DFT results

r²SCAN+rVV10 predicts that the reaction HfI4 → HfI3* + I* on clean W(110) surface (slab cell with a surface area of 1.13 nm²) has a dTS(Hf–I) of the bond cleaved in the reaction of 4.06 angstrom, a lower bound on the imaginary frequency of the transition state of 51 cm-1 and a ZPE(TS) − ZPE(separated reactants) of 0.01 eV.